Simulation summary

Crystal, Symmetry, Theory, Remark, Energy of mixing from Sr2ZnAsBi and Sr2ZnAsSb in the Cmc21 structure [meV/atom]
Sr₄Zn₂As₂BiSb, Cm, HSE06, doubtful: it includes the strain energy of another functional's geometry, 0.599